Ni on Nb's site in NbSi2 (space group P6222) was studied in optB86b-vdW on r2SCAN geometries (remark: not checked against measurements), where its solution energy (against bulk Ni and bulk Nb) equals 2.32 eV. Within DFT (r2SCAN), interstitial N paired with Mo substituting for Ru in Ru (space group No. 194) (96-site supercell, pair separation 4.28 Å, 1 common host neighbor, N coordinated by 6 Ru) (remark: not checked against measurements; may not be converged with the k-mesh) is found to have a binding energy (positive if they attract) of 0.006 eV. AlH(CH₃)₂(ads) → Al(CH₃)₂(ads) + H(ads) on Al-terminated RuAl(100), PF₃-precovered at 1.9 nm⁻² (in-plane cell area 1.07 nm²) was studied in harmonic transition-state theory on rev-vdW-DF2 (remark: this method missed its lab check on clean surfaces' barriers; it may split as it lands), where its log10 of the forward rate constant in s⁻¹ (200 °C) equals 4.4, its log10 of the forward rate constant in s⁻¹ (300 °C) equals 6.1 and its log10 of the forward rate constant in s⁻¹ (400 °C) equals 7.2. Within r2SCAN+rVV10, SiH₂I₂ adsorbed at the bare (110) facet of In₀.₅Ga₀.₅As (molecular adsorption, coverage 0.69 nm⁻²) (remark: this method missed its lab check; the alloy is an ordered stand-in; at best metastable, as a reacted form is lower in r2SCAN+rVV10) is found to have an adsorption energy (negative if bound) of -0.85 eV.